Computed values

Q: What does r2SCAN on r2SCAN+rVV10 geometries give for reacted Hf(NMe2)4 (turned into C8H26HfN4 (with H2 from the slab, on O)) on surface-hydroxylated m-ZrO₂(001) (7.5 OH_br/nm²) (coverage 0.93 × 10¹⁴ cm⁻²) (remark: other products may be lower)?
A: The ΔVL on adsorption with respect to the adsorbate-free substrate is -0.95 eV.

Q: What does r2SCAN on r2SCAN+rVV10 geometries give for intact adsorbed HfCp(NMe2)3 on surface-hydroxylated m-HfO₂(001) (7.6 OH_br/nm²) (coverage 0.95 × 10¹⁴ cm⁻²) (remark: partly dissociated, with a bond stretched by over 18%; at best metastable, as a reacted form is lower)?
A: The ΔVL on adsorption with respect to the adsorbate-free substrate is -0.34 eV.